At the DFT (PBEsol) level, KYS2 (R-3m) (-1.5% biaxial strain in the (0001) plane) shows a Hill-averaged shear modulus G$_H$ of 31.29 GPa, an aggregate Young's modulus Y (VRH) of 78.00 GPa, a stiffness matrix element C11 of 103.1 GPa, a stiffness matrix element C12 of 29.60 GPa and a stiffness matrix element C13 of 28.33 GPa.